Simulation summary

| formula | symmetry | theory | energy of formation [eV per atom] |
|---|---|---|---|
| Zr5Sn3B | P6_3/mcm | r2SCAN | -0.74 |